Computed values

Q: What does DFT (r2SCAN) give for Hf4MoN4 (space group I4/m, No. 87)?
A: The width of the hyperbolic range of photon energy is 0.00 eV, the chroma C* is 4, the lightness L* is 80, the redness a* is -2, the yellowness b* is 4 and the least plasma energy over polarisations is 1.80 eV.

Task: estimate the DFT (r2SCAN) result for Hf2CS MAX phase (space group P63/mmc).
Answer: width of the hyperbolic range of photon energy 0.00 eV, chroma C* 7, lightness L* 74, redness a* 4, yellowness b* 6 and least plasma energy over polarisations 2.62 eV